Simulation summary

Task: estimate the PBEsol result for Co2Ni3Pt3Al4 (Pm) (1 + 1 superlattice).
Answer: calculated energy band gap 0.00 eV

In experiments on Al2Se3 (α), the band gap is 3.1 eV.
Q: What does r²SCAN give for aluminium selenide (Imm2)?
A: The calculated energy band gap is 2.02 eV.

Q: What does r²SCAN give for K2AlInSb2 (P2/m) (2 + 2 superlattice)?
A: The calculated energy band gap is 0.53 eV.

Q: What does TM give for ZrMnCoSn (F-43m) (remark: doubtful: the gap is so narrow that the bands may be crossed or inverted)?
A: The calculated energy band gap is 0.10 eV.

Q: What does HSE06 give for Ag2AlGaO4 (P-3m1) (1 + 1 superlattice)?
A: The calculated energy band gap is 2.46 eV.

Task: estimate the r²SCAN result for LaFeAl3 (Pm-3m).
Answer: calculated energy band gap 0.00 eV

Task: estimate the mBEEF result for BaAuGa (Pnma).
Answer: calculated energy band gap 0.00 eV

Task: estimate the HSE06 result for a free-standing 2D crystal of ordered GeSe0.5Te0.5 (two layers, parallel, Se over a deeper Ge).
Answer: calculated energy band gap 0.00 eV

Q: What does SCAN+rVV10 give for Ir2GaSn (P-6m2)?
A: The calculated energy band gap is 0.00 eV.

Q: What does HSE06 give for CaCoSi (P4/nmm)?
A: The calculated energy band gap is 0.00 eV.

Q: What does MS-PBEl give for HfZrNb4N2 (P4mm) (1 + 1 superlattice)?
A: The calculated energy band gap is 0.00 eV.

Task: estimate the r2SCAN+SOC result for Hf2OsAl3 (P6_3/mmc).
Answer: calculated energy band gap 0.00 eV

Q: What does PBEsol give for Hf3Si (Pm-3n)?
A: The calculated energy band gap is 0.00 eV.

Task: estimate the HISS result for MnNi5 (Amm2).
Answer: calculated energy band gap 0.00 eV

In the lab, CuGaTe2 (I-42d) shows a band gap of 1.24 eV (chalcopyrite, direct).
Task: estimate the HSEsol result for chalcopyrite copper gallium ditelluride.
Answer: calculated energy band gap 1.23 eV

Task: estimate the r²SCAN result for NbMoAs2 (Imm2) (1 + 1 superlattice).
Answer: calculated energy band gap 0.00 eV

Q: What does SCAN give for Ca2SiGeO6 (Fm-3m) (1 + 1 superlattice)?
A: The calculated energy band gap is 2.81 eV.

Q: What does HSE06 give for LiPdCu6 (P4/nmm) (2 + 2 superlattice)?
A: The calculated energy band gap is 0.00 eV.

Q: What does optB88-vdW give for LuScMn2Ru2Si4 (C222)?
A: The calculated energy band gap is 0.00 eV.

Task: estimate the vdW-DF-cx result for cubic Laves phase TiCo2.
Answer: calculated energy band gap 0.00 eV

Task: estimate the LDA result for Y2Pt2NiPdIn2 (P3m1) (1 + 1 superlattice).
Answer: calculated energy band gap 0.00 eV

Task: estimate the HSE06 result for Ti6NbMoCu4 (Pmmm) (2 + 2 superlattice).
Answer: calculated energy band gap 0.00 eV

Task: estimate the AM05 result for Cs2PdSb2 (Cmcm).
Answer: calculated energy band gap 0.89 eV

Q: What does v2-sregTM give for CoCuF4 (P-42_1m) (2 + 2 superlattice) (remark: doubtful: the run may have ended in a false, metastable or unconverged electronic or spin state)?
A: The calculated energy band gap is 0.00 eV.